Simulation summary

Within transition-state theory on rev-vdW-DF2//r2SCAN+rVV10, the reaction OH* + Hthd → thd* + H2O (Hthd = 2,2,6,6-tetramethyl-3,5-heptanedione (enol)) on a-SiO<sub>2</sub> (4.1 OH/nm²) (lateral cell area 1.45 nm², under 10 Pa of gas) (remark: this method missed its lab check on sticking probabilities; one patch of a glass that a learned potential made; the slab has a lower form) is found to have an Arrhenius E<sub>a</sub> of the reaction from the adsorbed state at 250 °C of 1.18 eV, a log10 of the first-order rate constant for reaction of the adsorbed species, in s⁻¹, at 250 °C of 0.6, a base-10 logarithm of the reverse rate coefficient in s⁻¹ at 250 °C of 7.3 and a log10 of the reaction probability at 250 °C of -8.0.
Within transition-state theory on optB88-vdW//r2SCAN+rVV10, the reaction [C4H10N]* + HfCp(NMe2)3 → NMe2* + [C4H10N]Hf(C5H5)(NMe2)2 (HfCp(NMe2)3 = (cyclopentadienyl)tris(dimethylamido)hafnium) at a full inhibitor layer of butylamine (bound by BuNH2 + OH* → C4H10N* + H2O; 4.2 per nm²), less one molecule per cell, on amorphous HfO2 with 6.7 OH per nm² (1.19 nm² cell, gas at 10 Pa) (remark: not checked against measurements; from a constrained structure, not a true saddle; one patch of a glass that a learned potential made; the constraint may raise the top; with estimated vibrations) is found to have an Arrhenius E<sub>a</sub> of the reaction from the adsorbed state at 250 °C of 1.31 eV, a log10 of the first-order rate constant for reaction of the adsorbed species, in s⁻¹, at 250 °C of -4.5 and a log10 of the reaction probability at 250 °C of -14.3.